Computed values

At the DFT (LDA) level, Hf₀.₅Zr₀.₅O₂ + 6.25 at.% Ga (cation basis), orthorhombic Pbca, antipolar, with 1.56% of O sites empty to balance the dopant charge (epitaxially strained to the (001) plane of the polar phase at -3% biaxial strain, in its own lowest-energy orientation, single Hf₁₅Zr₁₅Ga₂O₆₃ SQS) (remark: not checked against measurements) shows a shortest axis of the pseudocubic unit cell of 4.836 Å, an intermediate pseudocubic lattice constant of 5.030 Å and a max(a_pc, b_pc, c_pc) of 5.223 Å.

According to PBEsol ΔSCF on r2SCAN+rVV10 geometries, a C atom (bonded to 2 H, O and C; one of 3 alike) of intact adsorbed (3-aminopropyl)triethoxysilane on hydroxylated monoclinic HfO2(-111), with 2.3 terminal OH and 2.3 bridging OH per nm² (coverage 0.76 per nm²) (remark: its lab check passed, but had no case like this; partly dissociated, with a bond stretched by over 18%; a bond of the surface opens) has a C 1s binding energy (referenced to the vacuum level of the adsorbate-free surface, calibrated to one measured line) of 291.22 eV.

At the rev-vdW-DF2 level, CH3CH2CHC adsorbed on Mo(110) (remark: this method missed its lab check; some starts fell apart, so it may be short-lived) shows a formation energy relative to CH₄(g) and H₂(g) of 2.25 eV.

At the HSE06 on r2SCAN geometries level, the coherent twin interface on the (111) plane in cubic GaAs in No. 216 (rotation-type twin, free-carrier density 2×10²⁰ e⁻/cm³) (remark: not checked against measurements; the cell has little or no gap) shows a planar fault energy of 21.8 mJ/m².

At the scalar-relativistic PBE0 level, a two-atom system of uncharged As and Rh in free space (lowest state identified, atoms colliding head-on, vs. initial relative kinetic energy) (remark: not checked against measurements) shows a minimum approach distance at an energy of 1000 eV of 0.629 Å and a minimum approach distance at an energy of 3000 eV of 0.4555 Å.

According to ωB97M-V//ωB97X-D3(BJ), the gas-phase dissociation GaCl(OiPr) → Ga(OiPr) + Cl (remark: not checked against measurements) has a D_0 of 2.10 eV.

According to CCSD(T)//ωB97X-D3(BJ), the gas-phase dissociative electron attachment e⁻ + BH(OMe)2 → BH(OMe) + OCH3⁻ (remark: not checked against measurements) has a thermodynamic energy threshold E_thr at 0 K of 4.31 eV.

According to PBE0-D3(BJ)//ωB97X-D3(BJ), the gas-phase dissociative ionization e⁻ + WOCl4(PMe3) → WOCl4 + PMe3⁺ + 2 e⁻ (remark: not checked against measurements) has a thermodynamic energy threshold E_thr at 0 K of 8.72 eV.

According to rev-vdW-DF2, an adlayer of SiH on the Si-terminated (111) surface of NiSi₂ (surface cell area 1.15 nm²) (remark: lies above a mixture of thinner and denser layers in rev-vdW-DF2) has an eΦ at an adsorbate coverage of 3.5 per nm² of 4.30 eV and a mean net charge per adsorbate from Bader analysis, coverage 3.5 per nm² of 0.11 e.

At the r2SCAN+rVV10 level, F adsorbed on clean TiN(100), coverage 16.8 nm⁻² (0.71 nm² surface cell) (remark: a rebuilt layer, which a real surface needn't reach; the slab may be too thin) shows a mean Bader atomic charge q_B of added F bonded to 2 neighboring Ti, one or more of them over 0.6 Å higher than the F of -0.74 e and a d_avg(F–Ti) for introduced F bound to 2 Ti (the highest of them more than 0.6 Å above that F) of 1.971 Å.

According to DFT-r2SCAN, copper interstitial at the 90° Shockley partial in cubic Ge in No. 227 (Burgers vector 1/6⟨112⟩, line along ⟨110⟩, glide plane (111), core structure: glide set, with the double-period reconstruction, one defect per 16.1 Å of line) (remark: not checked against measurements) has a charge transition level ε(+1/-1) at the dislocation core, relative to the bulk VBM of 0.16 eV.

According to RPBE//r2SCAN+rVV10, a neutral P atom on Si's site in clean Si(001)-(2×1) surface (2.36 nm² surface cell) (remark: r2SCAN+rVV10 missed its lab check) has a surface-layer segregation energy, referenced to the ninth layer, negative if favourable of -0.98 eV, a ΔE(9→2), negative when favorable of -0.34 eV, an E_seg(9→3), inter-row site, negative = favourable of -0.02 eV, a third-layer segregation energy under a dimer row, referenced to the ninth layer, negative if favourable of -0.44 eV, an energy change on moving the atom from the ninth to the fourth layer, between dimer rows of -0.06 eV and a segregation energy to the 4th atomic layer from the 9th, under a dimer row (negative = energetically favored) of -0.46 eV.

According to r2SCAN+rVV10, the reaction B-N + H2O → B-OH + H-N of one molecule with one B-N bond in SiBCN glass (H atomic fraction 8%, model stoichiometry Si₂₈B₂₄N₅₄C₈H₁₀) (site: one bond selected for low TS energy, length: 1.45 Å, attacked B neighbours: 3 N, leaving N neighbours: 1 H + 2 B, angles to the bond at N: 104°, 118°) (remark: the glass is a bond-switching model; this glass's gap and easiest reactions may be those of defects; the attacked bond doesn't fully break) has a ZPE correction to the barrier measured from the separated reactants (free gas and empty glass) of 0.01 eV and a zero-point vibrational energy correction to the reaction energy (isolated molecule and bare glass as reactants) of 0.16 eV.

According to ωB97M-V/SMD//B3LYP-D4 with no outer waters, the aqueous [CrO₂Cl₂(OH)]⁻ ion (TBPY-5 geometry, singlet spin state) has a min. Cr-Cl Wiberg bond order (WBO) of 0.49, a largest WBI among the Cr–Cl bonds of 0.56, a WBI(Cr–O_oxo) of 1.85 and a Wiberg index for the chromium–hydroxide bond of 0.68.

At the DFT-PBEsol level, wurtzite GaN with Sr on 12.5% of the cation sites and Ti on 12.5% of the cation sites (stress-free, one quasi-random Ga36Sr6Ti6N48 cell) (remark: not checked against measurements) shows an a-axis lattice parameter of 3.297 Å and a lattice parameter c of 5.276 Å.

At the ωB97M-V/SMD//B3LYP-D4 level, the aqueous cleavage of the Si-N bond of Si(CH2SiH3)(OH)2-NHSiH3 (a cluster model of SiCN) by water (helped by H3PO4) (3 further explicit waters, etchant at 1 mol/L, associative path) (remark: this method missed its lab check; in ωB97M-V/SMD it lies below a neighboring minimum, so is no barrier from that side) shows a Gibbs energy ΔG of transition state 2 (transfer of hydrogen) relative to the infinitely separated reactants at 25 °C of 27.7 kJ mol⁻¹.

At the DFT-r2SCAN level, wurtzite AlN with 8.33% Mg and 8.33% Zr on the cation sublattice (film orientation (0001), 0% biaxial strain, single quasi-random Al₄₀Mg₄Zr₄N₄₈ supercell, mono-domain) (remark: not checked against measurements) shows an elastic constant C11 of 352 GPa, an elastic constant C12 of 139 GPa, an elastic constant C13 of 114 GPa, an elastic constant C33 of 304 GPa and an elastic constant C44 of 108 GPa.

At the LAK on r2SCAN geometries level, crystalline Si₃Ge (P-4m2) with 1.9×10²⁰ cm⁻³ of B impurities at 1.56% Ge-site occupancy (periodically doped ordered alloy, neutral impurities, r2SCAN cell parameters from before doping, excluding SOC) (remark: not checked against measurements) shows an ε_v − ε_F for the undoped host with a jellium background at matched hole concentration of 0.120 eV.

According to r2SCAN+rVV10 on rescaled PBEsol geometries, cleavage through a sheet of Sn on Co sites in the (0001) plane of Co in P63/mmc (4.78 Sn per nm² or 1 per 4 primitive cells of the plane, neutral cell, cut between atomic planes 1.98 Å apart) (remark: not checked against measurements) has a change in rigid work of separation per Sn atom relative to the pure crystal of -1.54 eV, a σ_max of the rigid traction–separation curve (estimated at the PBEsol peak position) of 27.4 GPa and an estimated change in peak cohesive stress (σ_max − σ_max,pure)/σ_max,pure at the PBEsol peak-traction opening of -25.6 %.

At the DFT-HSE06 level, a defect pair of the O interstitial and the H interstitial in c-Si (charge 0, spin 1/2, about Cs symmetry, nucleus: O with 2 Si at 1.62 to 1.65 Å, part of the defect, 2.99 Å from the atom with the most spin) (remark: this charge is never the stable one; probably depends on the cell's size) shows a ¹⁷O A-tensor eigenvalue of smallest magnitude of -8.75 MHz, an oxygen-17 hyperfine interaction tensor eigenvalue with the middle absolute value of -8.94 MHz, a largest-magnitude principal value of the ¹⁷O hyperfine tensor of -9.16 MHz and an A_iso^core(¹⁷O) of -0.53 MHz.

According to DFT-r2SCAN, Cl-for-Al substitution at the CSL interface of Al₃Sc(111) and N-terminated TiN(111) (solute at the most compressed of the Al sites, 0.87 nm² of interface per solute, matching 1:4 surface unit cells, rotated 0°, TiN at -3.4% and -3.4% strain) (remark: not checked against measurements; an idealized interface, with no sites tried inside the TiN) has a ΔE_seg from a substitutional site in bulk Al₃Sc (negative = attractive) of -0.88 eV.

At the DFT-r2SCAN level, amorphous gallium zinc oxide (Ga:Zn = 2:1 in atomic ratio) with interstitial hydrogen (simulation cell of 168 atoms, sample ID 4, Fermi level at the conduction band bottom, energies vs. ½H₂) (remark: a learned potential made the glass; the activation energy is too high, to judge by measurements) shows a formation energy of the most stable site plus percolation barrier for migration, charge +1 of 0.62 eV.

At the LAK on r2SCAN geometries level, an O atom (bonded to 3 In and 1 Zn; 3.23 Å from the defect) at interstitial H (charge +1; as a hydroxyl; nearest metals Zn at 2.5 Å, Zn at 2.6 Å, In at 2.8 Å, Zn at 2.9 Å and Zn at 3.0 Å) in amorphous In-Ga-Zn oxide (In:Ga:Zn = 2:1:2) (remark: such values missed their lab check; a learned potential made the glass) shows a ¹⁷O NMR quadrupolar coupling parameter C_Q of -0.89 MHz.

According to r2SCAN with semicore states, a Zn atom (bonded to 4 O at 1.91 to 2.15 Å) in amorphous In-Ga-Zn oxide (In:Ga:Zn = 3:1:2) (defect-free, quenched sample 2) (remark: such values missed their lab check; a learned potential made the glass) has a ⁶⁷Zn quadrupolar coupling constant C_Q of 28.2 MHz.

According to r2SCAN+rVV10, Pca2_1 Hf₀.₅Zr₀.₅O₂:(Al,Ti) with 12.5% Al and 6.25% Ti on the cation sublattice and 3.12% charge-compensating V_O on the O sublattice (fully relaxed, single Hf₁₃Zr₁₃Al₄Ti₂O₆₂ SQS) (remark: a more distorted form of the stress-free polar phase is lower) has an effective coordination number of titanium of 4.8, a mean bond length around Ti of 1.939 Å, an effective coordination number of oxygen of 3.0 and a mean bond length around O of 2.064 Å.

According to DFT-PBEsol, perovskite PbTiO3 ((001) film at 0% biaxial strain, space group Amm2) (remark: not checked against measurements) has a strain energy referenced to the fully relaxed, stress-free cell of 27.7 meV per formula unit and a mean in-plane stress (positive for tension) of 0.5 GPa.

At the ωB97X-D3(BJ) level, gaseous TMDSO⁺ (doublet, cation of: 1,1,3,3-tetramethyldisiloxane) shows a least positive Hirshfeld partial charge among the CH₃ groups of -0.02 e, a highest net charge on an individual CH₃ group from Hirshfeld population analysis of 0.32 e, a least positive Hirshfeld partial charge among the SiH groups of 0.39 e, a highest net charge on an individual SiH group from Hirshfeld population analysis of 0.55 e, an O partial atomic charge (Hirshfeld) of -0.31 e and a lowest Hirshfeld spin population among the CH₃ groups of 0.00.

According to DFT-PBEsol, trigonal Ni₂In₃ in No. 164 (at the r2SCAN equilibrium geometry) has a Fermi velocity averaged over the Fermi surface of 7.59 ×10⁵ m/s.

According to r2SCAN on HSE06 geometries, a defect pair of an O-on-N substitution and a Mg-on-Si substitution in β-Si₃N₄ (charge +1, spin 1, on the N site with 3 Si at a mean 1.74 Å, about C1 symmetry, nucleus: Si with 4 N at 1.72 to 1.74 Å, 4.11 Å from the atom with the most spin, mean of 2 alike) has a spin density integrated over the atom's Voronoi cell of -0.002 electrons.

At the harmonic transition-state theory on RPBE//rev-vdW-DF2 level, AlH₃(N(CH₃)₃)* → AlH₂(N(CH₃)₃)* + H* on Al-terminated Al₃Ti(110) shows a log10 k_fwd (s⁻¹) at 200 °C of 11.9, a log10 k_fwd (s⁻¹) at 300 °C of 12.1, a log10 k_fwd (s⁻¹) at 400 °C of 12.3, a base-10 logarithm of the per-site reverse rate constant in s⁻¹ at 300 °C and unit coverages of 11.0 and a base-10 logarithm of the reactive sticking coefficient at 300 °C of -0.6.

At the DFT-r2SCAN level, an O atom (bonded to 3 Ga; to 4 Ga without the defect; 2.21 Å from the defect) at an O vacancy (charge +2; the missing O was bonded to 3 Ga and 1 Zn; nearest metals Ga at 2.1 Å, Zn at 2.3 Å, Ga at 2.4 Å, Ga at 2.4 Å and Ga at 3.1 Å) in amorphous InGaZnO4 of low density (5.53 g/cm³) (remark: not checked against measurements; a learned potential made the glass; without the cell's charged background, about 0.2 eV higher per unit of positive charge; with the core hole its sign may differ) shows an initial-state O 1s binding energy relative to the average for oxygen in the defect-free film of 1.15 eV and a defect-induced initial-state shift in the O 1s binding energy of the same atom of 0.74 eV.

According to PBEsol ΔSCF on r2SCAN+rVV10 geometries, a surface Ru atom (bonded to 6 Al and 4 Ru, and to O and N of the adsorbate; 0.1 Å above the adsorbate-free surface's top heavy atom) beside intact adsorbed Co(CO)3(NO) on bare RuAl(110) (coverage 1.00 per nm²) (remark: its lab check passed, but had no case like this; at best metastable, as a reacted form is lower) has a Ru 3d5/2 BE shift from the substrate signal of 0.44 eV.